First-principles data

crystal, system, method, remark, result
bare TiO2 anatase (101) surface, "Mg atom (bonded to 2 C, and to 2 O of the surface) of intact adsorbed MgCp2, adsorbed at an areal density of 0.86/nm²", r2SCAN ΔSCF on r2SCAN+rVV10 geometries, "not checked against measurements; partly dissociated, with a bond stretched by over 18%", core-level Mg 2p3/2 binding-energy shift (relative to Mg bonded to 10 C in gaseous MgCp2) -0.94 eV; initial-state part of the Mg 2p3/2 shift (relative to Mg bonded to 10 C in gaseous MgCp2) 0.52 eV; final-state (screening) part of the Mg 2p3/2 shift (relative to Mg bonded to 10 C in gaseous MgCp2) -1.46 eV
bare GaAs(110), "Mg atom (bonded to 7 C, and to As of the surface) of intact adsorbed MgCp2, coverage 0.74 per nm²", r2SCAN ΔSCF on r2SCAN+rVV10 geometries, "not checked against measurements; partly dissociated, with a bond stretched by over 18%", core-level Mg 2p3/2 binding-energy shift (relative to Mg bonded to 10 C in gaseous MgCp2) -1.03 eV; initial-state part of the Mg 2p3/2 shift (relative to Mg bonded to 10 C in gaseous MgCp2) 0.86 eV; final-state (screening) part of the Mg 2p3/2 shift (relative to Mg bonded to 10 C in gaseous MgCp2) -1.89 eV
bare MgO (100) substrate, "surface Mg atom (bonded to 4 O, and to F of the adsorbate; 0.1 Å below the adsorbate-free surface's top heavy atom) beside reacted hexafluorobutadiene (split into C4F5 (on Mg and O) and F (on Mg)), adsorbed at an areal density of 0.71/nm²", PBEsol ΔSCF on r2SCAN+rVV10 geometries, "its lab check passed, but had no case like this; other products may be lower", core-level Mg 2p3/2 binding-energy shift (relative to the substrate's own line) 1.19 eV
α-cristobalite SiO2 (101) with silanol number αOH = 4.9 nm⁻² (single silanols), "Mg atom (in C7H9MgO3; bonded to C, and to 3 O of the surface) of the adsorbed product of the step O-Mg(EtCp)* + O3 → O-Mg(EtCpO3)* (earlier: Mg(EtCp)2 binds at O-H and loses EtCp as EtCpH), adsorbed at an areal density of 0.61/nm²", HSE06 ΔSCF on r2SCAN+rVV10 geometries, not checked against measurements; the product may have lower forms, core-level Mg 2p3/2 binding-energy shift (relative to Mg bonded to 10 C in gaseous Mg(EtCp)2) -0.16 eV
hydrogen-passivated Ge(100)-2×1 surface with a single H on every dimer atom, "Mg atom (in C5H5Mg; bonded to 5 C, and to Ge of the surface) of the adsorbed product of the step Ge-H* + MgCp2 → Ge-Mg(C5H5)* + CpH, adsorbed at an areal density of 0.78/nm²", r2SCAN ΔSCF on r2SCAN+rVV10 geometries, not checked against measurements; the product may have lower forms, core-level Mg 2p3/2 binding-energy shift (relative to Mg bonded to 10 C in gaseous MgCp2) -1.30 eV; initial-state part of the Mg 2p3/2 shift (relative to Mg bonded to 10 C in gaseous MgCp2) 0.80 eV; final-state (screening) part of the Mg 2p3/2 shift (relative to Mg bonded to 10 C in gaseous MgCp2) -2.10 eV